Simulation summary

HISS run on Si2GeP4 (Imma) finished: density of states within about 0.4 eV of the Fermi energy = 0.230 states/eV per atom, highest Γ-point phonon frequency of the simulation cell = 475.0 1/cm, enthalpy of mixing ΔH_mix from the Fd-3m end members Ge3P4 and Si3P4 = 38.51 meV/atom
r²SCAN+D3(BJ) run on RbTaF3 (Pm-3m) (remark: doubtful: the cells may be in different spin or electronic states, so their differences needn't come from the stated change) finished: V/N = 15.8 Å3/atom
MS1 run on Cu3AsTe2Se2 (C2) finished: density of states within about 0.2 eV of the Fermi energy = 0.294 states/eV per atom
HSEsol run on MnAlSi (Pnma) finished: effective mass of electrons = 0.87 m_0